{"compound": "alpha-quartz SiO2", "system": "complex formed by a nitrogen-on-oxygen substitution and a boron-on-silicon substitution, charge -1, spin 1/2, about C1 symmetry", "method": "DD-PBE0 on HSE06 geometries", "spin population summed over all B atoms [electrons]": 0.00, "spin population summed over all N atoms [electrons]": 0.89, "spin population summed over all O atoms [electrons]": 0.09, "spin population summed over all Si atoms [electrons]": 0.02}
{"compound": "c-BN", "system": "boron vacancy defect, charge 0, spin 3/2, about Td symmetry", "method": "HSE", "spin population summed over all B atoms [electrons]": -0.05, "spin population summed over all N atoms [electrons]": 3.04}